First-principles data

| Formula | Symmetry | System | Functional | Remark | Result |
|---|---|---|---|---|---|
| a-SiO₂ with 4.1 OH/nm² | - | reaction O-H* + O-SiH2(NEt2)* → (O)2SiH2* + HNEt2 (later ligand exchange; following O-H* + SiH2(NEt2)2 → O-SiH2(NEt2)* + HNEt2; the grafted Si is bonded to one O of the surface), 1.45 nm² supercell | RPBE//r2SCAN+rVV10 | not checked against measurements; may be largely strain; one patch of a glass that a learned potential made | reaction energy (to the separated products) -0.74 eV; reaction energy (to the adsorbed products, before desorption) -0.04 eV; desorption energy of the gaseous product -0.70 eV |
| a-MgSiO₃ | - | reaction Si-O + HF → Si-F + H-O of one molecule with one Si-O bond, at a representative 1.62 Å Si–O bond, with the attacked Si coordinated by 4 O, and the leaving O by 1 Si and 2 Mg at 98° and 130° to that bond | transition-state theory on r2SCAN+rVV10 | not checked against measurements; a learned potential made the glass; other bonds change too; the search is unsure in glasses with a metal; the highest of 2 saddles; includes the molecule's move from another atom, where it may react more easily; rough, as the saddle's unstable mode wasn't resolved; no tunnelling or back reaction | log10 of the rate constant in s⁻¹ (once the molecule is beside the bond, 400 °C) -6.9; log10 of the rate constant in s⁻¹ (once the molecule is beside the bond, 900 °C) 1.5 |
| gas-phase dissociative electron attachment e⁻ + In(allyl)Me2 → In(allyl)Me + CH3⁻ | - | - | PBE0-D3(BJ)//ωB97X-D3(BJ) | not checked against measurements | thermochemical threshold energy at 0 K 2.60 eV |
| ZrO2 | Pca21 | Y on Zr's site, in the growth that favours it most, with chemical potentials relative to the elements of -8.41 eV for Y and -8.99 eV for Zr | r2SCAN with HSE06 band edges | not checked against measurements | formation energy with Fermi level at valence band top (charge +1) 1.33 eV; formation energy with Fermi level at valence band top (charge -1) 2.73 eV; formation energy with Fermi level in mid gap -0.02 eV |
| NiSi₂ | Fm3̄m, cubic | freestanding 0.86-nm-diameter nanowire oriented along the [100] direction, 24 atoms/cell, cell formula Ni₈Si₁₆ | PBEsol on rescaled r2SCAN geometries | run without spin, though it may be magnetic | density of states at the Fermi level 0.536 states/(eV atom) |
| GaSb | F4̄3m, cubic | Al substituting for Ga at the (111) coherent twin boundary, twinned by rotation, not reflection, net charge 0 | DFT (r2SCAN) | not checked against measurements | segregation energy (on the site nearest the fault plane, negative if bound) -0.004 eV; segregation energy (on the lowest site near the fault, negative if bound) -0.008 eV; change in the fault energy per 1% of sites (estimated for a dilute random solution) -0.1 mJ/m² |
| otherwise H-covered Ge(001)-2×1, strained by +1.5% in its plane | - | reaction Cl* + H* → HCl(g) (recombinative desorption) with one atom from each of two neighbouring top atoms that aren't dimerised (GeH-Cl and GeH-H), 2.64 nm² cell | HSE06-D3(BJ)//r2SCAN+rVV10 | not checked against measurements | reaction energy (to the separated products) 0.60 eV; reaction energy (to the adsorbed products, before desorption) 0.41 eV; desorption energy of the gaseous product 0.19 eV |
| Cl–H bond cleavage in adsorbed HCl, leaving Cl* and H*, on tetragonal WSi₂(112) with Si termination | - | - | rev-vdW-DF2 | not checked against measurements | reaction energy (each species adsorbed separately) -1.84 eV |
| hydroxylated (1̄11) surface of monoclinic HfO₂ with 2.3 terminal and 2.3 bridging OH groups per nm² | - | O atom (in H2HfO2; bonded to H and Hf, and to Hf of the surface) of the adsorbed product of the step O-H* + O-Hf(OH)3* → (O)2Hf(OH)2* + H2O (earlier: HfCl4 binds at O-H and loses Cl as HCl, then H2O replaces the grafted group's Cl with OH, releasing HCl (three times)), 0.76 nm⁻² coverage | r2SCAN on r2SCAN+rVV10 geometries | the product may have lower forms | Bader charge of O (ground state) -1.34 e; Bader charge of O (with the core hole, counting its charge) -0.83 e; adsorbate's gain of Bader electrons with the core hole (which overstates the charge transfer) 0.27 |
| interstitial O in a stack of amorphous Al2O3 between Ru(0001) electrodes | - | 1.4 Å from the electrode's outer plane at interface 2, 10.5×10¹³ per cm² | DFT (r2SCAN) | one site in one model | number of Bader electrons that the electrode gains from the defect -1.05; length of the O atom's shortest bond, to Al 1.72 Å; Bader charge of the O atom -1.34 e |
| pristine TiN(100) | - | reaction MoO2Cl2 → MoO2Cl* + Cl* at a full inhibitor layer of 1,2,4-triazole (bound by triazole → C2H2N3* + ½ H2; 5.6 per nm²), less one molecule per cell,, surface cell area 1.78 nm² | optB88-vdW//r2SCAN+rVV10 | not checked against measurements; its electronic state is in doubt | transition-state energy (relative to the separated reactants) -1.15 eV; activation barrier (from the adsorbed state) 0.48 eV; shift of the transition-state energy by the inhibitor (inhibited less uninhibited surface, each at its best site) 2.33 eV; reaction energy (from the separated reactants to the adsorbed products) -1.77 eV |
| 4H-SiC | - | oxygen-boron pair (O_{C}–B_{C}), 4H polytype, charge 0, spin 1/2, on the hexagonal site of C and the quasi-cubic site of C, about Cs symmetry, nucleus: Si with 3 C at 1.86 to 1.87 Å, with the most spin | r2SCAN on HSE06 geometries | - | net spin on the atom (in its Voronoi cell) 0.463 electrons |
| layered hexagonal AlN (layers constrained to be planar) with 50% of all cations replaced by Sc, exclusively in alternate basal planes | - | relaxed lattice, Al₂₄Sc₂₄N₄₈ simulation cell | r2SCAN+rVV10 | the same calculation in HSE06 missed its lab check | theoretical band gap (counting any defect levels) 2.20 eV |
| amorphous InGaZnO_x (In/Ga/Zn molar ratio 4/2/3) | - | O atom (bonded to 1 In, 1 Ga and 1 Zn; 3.74 Å from the defect) at an O vacancy (charge +2; the missing O was bonded to 2 In, 1 Ga and 1 Zn; nearest metals Zn at 1.8 Å, Ga at 2.5 Å, In at 2.6 Å, In at 2.7 Å and Zn at 3.5 Å) | HSE06 on r2SCAN geometries | such values missed their lab check; a learned potential made the glass; the structure isn't a minimum in HSE06 | quadrupole coupling C_Q of ¹⁷O 5.56 MHz |
| wurtzite AlN | P6₃mc, hexagonal | silicon replacing nitrogen, total magnetic moment 3 μB for q = +2 and 2 μB for q = +1 | DD-r2SCAN | the spin is unsure; such barriers missed their lab check, and real ones can be far lower | classical capture barrier from the configuration-coordinate curves (hole capture at charge +1) 0.79 eV; Marcus capture barrier (hole capture at charge +1) 0.61 eV |
| tetragonal (P42/nmc) ZrO2 with Al on 3.12% of the cation sites, Gd on 3.12% of the cation sites and compensating vacancies on 1.56% of the O sites | - | stress-free, one quasi-random Zr30AlGdO63 cell | DFT (r2SCAN) | the same calculation in r2SCAN+rVV10 missed its lab check | mean static permittivity (at fixed strain) 49.3; lowest principal static permittivity (at fixed strain) 19.7; middle principal static permittivity (at fixed strain) 59.8; highest principal static permittivity (at fixed strain) 68.4 |
| a-Ta₂O₅ (4.7 OH/nm²) | - | MoO2Cl2 adsorbed on a full inhibitor layer of trimethoxy(propyl)silane (bound by Si(nPr)(OMe)3 + H* → SiC5H13O2* + CH4O; 1.6 per nm²), less one molecule per cell,, surface cell area 1.27 nm² | rev-vdW-DF2//r2SCAN+rVV10 | not checked against measurements; one patch of a glass that a learned potential made; the slab has a lower form | molecular adsorption energy (negative if bound) -0.98 eV |
| aqueous cleavage of the In-O bond of In(OH)2(H2O)-OZn(OH)(H2O)2 (a cluster model of an oxide of In, Ga, Zn or Sn, such as IGZO or ITO) by HF | - | 3 additional explicit waters, etchant concentration 1 mol/L, via initial coordination of the entering group to the metal | ωB97M-V/SMD//B3LYP-D4 | this method missed its lab check; the change with temperature is unreliable; the metal has fewer neighbors than in many solids, so may react far more easily than its film; the metal may hold too few waters; ωB97M-V's barriers on metals are below measured ones; forms with a further bridge, which can be much lower, were left out | Gibbs energy barrier at 80 °C (largest rise from the reactants or any minimum reached first) 43.1 kJ/mol; log10 of the Eyring rate per bond in s⁻¹ (80 °C, 1 mol/L of etchant) 6.5 |
| CoSi | P2₁3, cubic | unsupported 1.75-nm-thick nanosheet with (100) faces, made, 32 atomic layers, both surfaces Co/Si-terminated and cut 0.87 Å above the next Co/Si plane, T = 300 K, transport along the higher-conductivity in-plane <100> direction | DFT (r2SCAN) | not checked against measurements; magnetic here, unlike the bulk, perhaps spuriously; functionals differ widely on its moments | ballistic conductance per width (Fermi level shifted by -0.2 eV) 5.08 G₀/nm; ballistic conductance per width (Fermi level shifted by -0.1 eV) 3.99 G₀/nm; ballistic conductance per width (Fermi level shifted by +0.1 eV) 5.08 G₀/nm; ballistic conductance per width (Fermi level shifted by +0.2 eV) 4.98 G₀/nm |
| clean Si(100)-p(2×2) with buckled dimers | - | C atom (in CH3; bonded to 3 H, and to Si of the surface) of reacted AlHMe2 (split into CH4Al (on Si) and CH3 (on Si)), 0.85 nm⁻² coverage | r2SCAN ΔSCF on r2SCAN+rVV10 geometries | its lab check passed, but had no case like this; other products may be lower | core-level C 1s binding energy (from the vacuum level of the adsorbate-free surface, calibrated to one measured line) 288.88 eV |
| LiF(100) | - | reaction Li(Me2amd)* → Li vacancy + Li(Me2amd)(g) (Me2amd = N,N'-dimethylacetamidinate) at a top Li atom (originally bonded to 5 F), 1.18 nm² cell | rev-vdW-DF2//r2SCAN+rVV10 | not checked against measurements | desorption energy of the etch product 2.14 eV |
| gas-phase dissociation CoMe(CO)3 → CoMe(CO)2 + CO | - | - | B2GP-PLYP-D3(BJ)//ωB97X-D3(BJ) | not checked against measurements; the double hybrid and the other functionals disagree; a ground state's spin is unsure | bond dissociation energy at 0 K 2.28 eV |
| amorphous Ga₂O₃ | - | Ga atom (bonded to 5 O; 2.54 Å from the defect) at interstitial H (charge -1; as a hydroxyl; nearest metals Ga at 2.0 Å, Ga at 2.5 Å, Ga at 2.5 Å, Ga at 3.1 Å and Ga at 3.7 Å) | LAK on r2SCAN geometries | such values missed their lab check; a learned potential made the glass; metals trap two of the electrons, and in HSE06 such forms are almost never as stable as charge +1 | quadrupole coupling C_Q of ⁷¹Ga 19.6 MHz |
| amorphous InGaZnO_x (In/Ga/Zn molar ratio 5/1/3) | - | O atom (bonded to 1 In, 1 Ga and 2 Zn; 3.18 Å from the defect) at an O vacancy holding one H (charge +1; as H on metal; the missing O was bonded to 3 In and 1 Ga; nearest metals Ga at 1.8 Å, In at 2.2 Å, In at 2.3 Å, In at 2.3 Å and In at 3.4 Å) | HSE06 on r2SCAN geometries | such values missed their lab check; a learned potential made the glass | quadrupole coupling C_Q of ¹⁷O 3.28 MHz |
| GaN(0001) with Ga on-top site coverages θ(OH) = 0.75 and θ(H₂O) = 0.25 | - | band of the torsion of OH2 bonded to Ga (the 2nd highest in wavenumber of 3 such; one mode per cell), 1.0 nm² surface cell | DFT (PBEsol) | not checked against measurements; the slab has an unscreened polarization field | infrared intensity (per cell, field normal to the surface) 0.2 km/mol |
| the gas-phase reaction Si(OMe)3(acac) → Si(OMe)2(acac) + OMe | - | acac: acetylacetonato | a collision-limit estimate on PBE0-D3(BJ) | not checked against measurements | log10 of an upper bound on the high-pressure rate constant in s⁻¹ (200 °C) -10.1; log10 of an upper bound on the high-pressure rate constant in s⁻¹ (300 °C) -4.9; log10 of an upper bound on the high-pressure rate constant in s⁻¹ (400 °C) -1.3 |
| reaction IrCp(CO)2* → IrCp(CO)* + CO* on Al/Ir-terminated IrAl(110) | - | - | harmonic transition-state theory on optB88-vdW//rev-vdW-DF2 | the same calculation in rev-vdW-DF2 missed its lab check on barriers | log10 of the forward rate constant in s⁻¹ (200 °C) 10.3; log10 of the forward rate constant in s⁻¹ (300 °C) 10.7; log10 of the forward rate constant in s⁻¹ (400 °C) 11.0; log10 of the backward rate constant in s⁻¹ (300 °C, per site at unit coverages) 4.1; log10 of the reaction probability per collision from the gas (300 °C) 0.0 |
| aqueous reaction Si(NH₂)₂(OH)-NHSiH₃ + HF + H₃O⁺ (Si–N cleavage, silicon nitride cluster model) | - | extra explicit H2O: 3, etchant: 1 mol/L, preassociated, mechanism: associative | ωB97M-V/C-PCM//B3LYP-D4 | this method missed its lab check; probably overstates the barrier, as another protonated group would leave first; ωB97M-V's Si-N barriers are far below those from measured etch rates | Gibbs energy barrier at 25 °C (largest rise from the reactants or any minimum reached first) 40.5 kJ/mol; log10 of the Eyring rate per bond in s⁻¹ (25 °C, 1 mol/L of preassociated etchant) 5.7 |
| OsAl | Pm3̄m, cubic | nitrogen trapped by the osmium vacancy, N adjacent to 2 Al and 3 Os | PBEsol on rescaled r2SCAN geometries | not checked against measurements | binding energy of interstitial N to the vacancy (positive if they attract, without zero-point energy) 0.61 eV; binding energy of interstitial N to the vacancy (positive if they attract, with zero-point energy from r2SCAN) 0.61 eV |
| amorphous InGaZnO_x (In/Ga/Zn molar ratio 2/1/1) | - | O atom (bonded to 1 In and 3 Zn; 3.12 Å from the defect) (the lower in coupling of 2 such) at interstitial H (charge -1; as H on metal; nearest metals Zn at 1.6 Å, In at 2.1 Å, Ga at 2.7 Å, Zn at 2.8 Å and In at 3.2 Å) | LAK on r2SCAN geometries | such values missed their lab check; a learned potential made the glass; usually not the lowest form at this charge | quadrupole coupling C_Q of ¹⁷O -2.48 MHz |
| amorphous In-Ga-Zn oxide (In:Ga:Zn = 1:4:1) | - | O atom (bonded to 2 Ga and 1 Zn; 3.02 Å from the defect) at an O vacancy holding one H (charge +1; as H on metal; the missing O was bonded to 3 Ga; nearest metals Ga at 1.8 Å, Ga at 2.3 Å, Ga at 2.8 Å, Ga at 3.0 Å and Ga at 3.1 Å) | HSE06 on r2SCAN geometries | such values missed their lab check; a learned potential made the glass | quadrupole coupling C_Q of ¹⁷O 5.32 MHz |
| bare Cu(111) | - | reaction [CO2]H* + RuO4 → [CO2]ORuO2(OH)* at a full inhibitor layer of HCOOH (bound by HCOOH → CHO2* + ½ H2; 6.7 per nm²), 1.48 nm² cell, gas at 10 Pa | transition-state theory on rev-vdW-DF2//r2SCAN+rVV10 | not checked against measurements; with estimated vibrations | log10 of the net rate per site in s⁻¹, ignoring competing reactions (150 °C) -0.6; log10 of the net rate per site in s⁻¹, ignoring competing reactions (250 °C) -1.7; log10 of the net rate per site in s⁻¹, ignoring competing reactions (350 °C) -3.4 |